Task: estimate the HSE06 at r2SCAN's lattice result for the zinc–silicon complex (ZnGa–SiGa) in wurtzite gallium nitride (space group P6_3mc, #186) (C1 geometry, q = 0).
Answer: average distance between the defect Si atom and 4 neighboring N atoms 1.778 Å